DFT results

According to GGA-PBEsol, the band of the antisymmetric N-H stretch of weakly hydrogen-bonded NH2 bonded to Si (one mode per cell) at the reacting site before the step N-H* + SiMe3(NMe2) → N-SiMe3* + HNMe2 on NH$_{2}$-terminated α-cristobalite SiO$_{2}$(101) (4.9 NH$_{2}$/nm²) (cell covering 1.6 square nanometres) (remark: not checked against measurements; one of several forms of this termination) has an IR intensity per cell from the dynamic dipole normal to the surface of 8.4 km/mol.